ScKBrCl2 (Cmcm) by r2SCAN+rVV10, for the best-conducting or the mean polarisation → photon energy at which the interband ε_2 reaches 1 for the best-conducting or the mean polarization 0.40 eV, lowest plasmon energy ħω_p (highest-conductivity or averaged polarization) 1.97 eV
silver aluminum disulfide (AgAlS2) (P-4m2) by r²SCAN → m*_DOS,e 0.25 m_0, minimum directional electron effective mass 0.24 m_0, electron effective mass in the heaviest direction 0.30 m_0, energy separation to the next conduction band at the CBM 1.29 eV, hole density-of-states effective mass 3.41 m_0, minimum eigenvalue of the hole effective-mass tensor 1.28 m_0
Zn3AgSr2 (Imm2) by r²SCAN → planar-surface α_s 26 %, plasmonic quality factor −ε_1/ε_2 at 300 nm 0.11, spectral reflectance at 300 nm 27 %, daylight transmittance at a film thickness of 10 nm 46 %
Pb2CN2S (C2/m) by r2SCAN+rVV10 → volume per atom 20.1 Å³ per atom
Cu2KF5 (Cmmm) by r²SCAN → net magnetic moment μ 0.00 μB/atom
LiBC2 (Cmcm) by r²SCAN → E_f -0.28 eV/atom
Tl4SnTe3 (I4/mcm) by r2SCAN+rVV10 → crystal density 8.58 g/cm3, formation energy with respect to competing phases -2 meV/atom, cohesive energy 2.86 eV/atom; vs measured: density 8.53 g/cm³ (tetragonal, directly measured)
tin(IV) sulfide (SnS2) (P-3c1) by r2SCAN+rVV10 → crystal density 4.15 g/cm3, formation energy with respect to competing phases 14 meV/atom, cohesive energy 3.71 eV/atom; vs measured: SnS2 (P-3m1): density 4.6 g/cm³ (specific gravity relative to water), cohesive energy 3.49 eV per atom (heats of formation)
Hf3Sc2Si3 (P63/mcm) by a learned potential, on a structure that the potential relaxed and DFT didn't → MLIP-relaxed volume (no DFT relaxation) 18.35 Å³ per atom, energy of formation ΔE_f from a machine-learned interatomic potential at the geometry optimized with that potential rather than DFT -0.778 eV/atom, MLIP energy above competing phases (MLIP-relaxed structure, no DFT relaxation) 24 meV/atom
SnIn4 (R-3m) by r2SCAN+rVV10 → crystal density 7.37 g/cm3, density of states at the Fermi level 0.475 per eV per atom
UTaB4 (P6/mmm) by r²SCAN → E_f -0.78 eV/atom
La3Po4 (I-43d) by r²SCAN → crystal density 8.42 g/cm3, formation energy with respect to competing phases 20 meV/atom, cohesive energy 4.46 eV/atom, density of states at the Fermi level 1.07 per eV per atom
wurtz-kesterite ZnLi2GeSe4 by r2SCAN+rVV10 → crystal density 4.21 g/cm3, formation energy with respect to competing phases -19 meV/atom, cohesive energy 3.37 eV/atom; vs measured: density 4.193 g/cm³ (monoclinic, calculated from X-ray cell)
K2Ta3O4F9 (P-6m2) by r²SCAN → crystal density 5.35 g/cm3, cohesive energy 5.83 eV/atom
InNa3SiO5 (Pna21) by r²SCAN → E_f -2.22 eV/atom
clinocervantite (antimony(III,V) oxide) by r2SCAN+rVV10 (remark: without LO-TO splitting) → maximum zone-center phonon frequency (no LO-TO splitting) 803 1/cm
CdRb2Ge4 (Imm2) by r2SCAN+rVV10 → wavenumber of the lowest optical phonon at the Γ point 35 1/cm, highest phonon frequency at Γ with the non-analytical term correction 270 1/cm
RaBa3Ta2O9 (P-3c1) by r2SCAN+rVV10 → calculated electronic band gap 4.01 eV
hafnium trisulphide (HfS3) (P21/m) by r2SCAN+rVV10, averaged at 300 K → average hole effective mass 0.86 m_0
Mo3ZnGa2B3 (Cmcm) by PBEsol, quasi-harmonic to first order → average linear thermal expansion coefficient at room temperature (PBEsol) 8.5 ppm/K, linear thermal expansivity α averaged from 300 K to 1000 K using the PBEsol functional 9.5 ppm/K, Grüneisen γ (PBEsol, 300 K) 1.83, PBEsol temperature derivative of pressure at constant volume at room temperature 5.38 MPa/K
Tl3SeI (Cmcm) by r2SCAN+rVV10 → m_e* 0.29 m_0
BePt2Si3 (P-4m2) by r²SCAN → crystal density 8.90 g/cm3, cohesive energy 5.36 eV/atom, density of states at the Fermi level 0.289 per eV per atom
NbSe2I2 (P-1) by r2SCAN+rVV10 → E_f -0.68 eV/atom
CaCd2As2 (P-3m1), temperature: 300 by r2SCAN+rVV10 → lattice thermal conductivity along the most conductive direction at room temperature (BTE, r2SCAN) 2.93 W/mK, lattice contribution to the thermal conductivity along the least conducting axis at room temperature, calculated by solving the BTE with the r²SCAN functional 2.40 W/mK, ratio of largest to smallest principal lattice thermal conductivity at room temperature from the phonon Boltzmann equation at the r²SCAN level 1.22, average LTC at room temperature excluding isotope scattering, from r2SCAN Boltzmann transport calculations 2.77 W/mK, average phonon broadening relative to mode frequency at room temperature from the BTE with the r2SCAN functional 3.5 %, phonon MFP at 50% of cumulative κ_L at room temperature from the Boltzmann transport equation with r2SCAN 47.2 nm
BiAg2NaO4 (P2/c), temperature: 300 by Boltzmann equation in PET-MAD, on a structure that the potential relaxed and DFT didn't → MLIP-BTE ⟨κ_lat⟩ at room temperature 0.92 W/mK, κ_L along the highest-κ_L direction (BTE, MLIP, 300 K) 1.20 W/mK, lowest directional lattice thermal conductivity at room temperature from the Boltzmann transport equation with a machine-learning interatomic potential 0.77 W/mK, ratio of κ_L along the most conductive direction to that along the least conductive at room temperature (Boltzmann transport, ML interatomic potential) 1.57, isotropic average of κ_l at room temperature in the absence of isotopic disorder (MLFF-based Boltzmann transport calculation) 0.92 W/mK, average phonon linewidth as a percentage of frequency at room temperature from a BTE calculation with a machine learning potential (MLP) 6.5 %
TlPt2Se3 (P-3m1) by HSE06 → calculated electronic band gap 0.53 eV
BaZr2P3 (P-3m1) by anisotropic Eliashberg theory in PBEsol → anisotropic Eliashberg T_c 0.2 K
ScHoB4 (P6/mmm) by r²SCAN → E_f -0.78 eV/atom
Zn2PbAs2 (P-3m1) by r²SCAN → crystal density 7.32 g/cm3, formation energy with respect to competing phases -15 meV/atom, cohesive energy 2.50 eV/atom, density of states at the Fermi level 0.05 per eV per atom
CuNiSb (P63/mmc) by r²SCAN → volume per atom 15.1 Å³ per atom
Li4Si2H (Cmmm) by r2SCAN, harmonic → minimum optical phonon frequency at q = 0 (r2SCAN, imaginary given as negative) 154 1/cm, r2SCAN frequency of the highest-lying Γ phonon before the LO-TO correction 1058 1/cm, lowest cell-doubling phonon frequency (r2SCAN, negative if imaginary) -60 1/cm, frequency of the leading phonon instability in r²SCAN (negative, 0 if no mode is unstable) -60 1/cm, maximum phonon energy ħω_max (r²SCAN) 1084 1/cm
CoMnAs (Pnma) by r²SCAN → net magnetic moment μ 1.03 μB/atom